{"formula": "C(ads) on W(110)", "xc": "rev-vdW-DF2", "nearest-neighbour C_ads–W_surf distance [Å]": 2.00}